Simulation summary

| formula | symmetry | system | functional | calculated band gap [eV] |
|---|---|---|---|---|
| HfTiB4 | I-4m2 | (100)-oriented surface, slab thickness = 9.5 Å | HSE03 | 0.0 |
| CrWB8 | Pmmm | - | PBEsol | 0.0 |
| Sr8Te3SeH8 | C2/m | - | r2SCAN | 2.1 |
| TlFeS2 | C2/m | (100)-oriented surface, slab thickness = 5.0 Å | PBEsol | 0.0 |